Compound & Space group & Method & Result \\
\hline
BrFORa2 & P3m1 & r²SCAN+rVV10 & electron eff. mass (ab plane) 0.35 mₑ; effective mass of electrons along the crystallographic c axis 0.38 mₑ \\
Ba2CeUO6 & C2/m & r²SCAN+U & m_e* along b 2.3 mₑ; conduction-band effective mass at 12° from the a axis 2.4 mₑ; electron effective mass at 12° from the normal to the ab plane 3.0 mₑ \\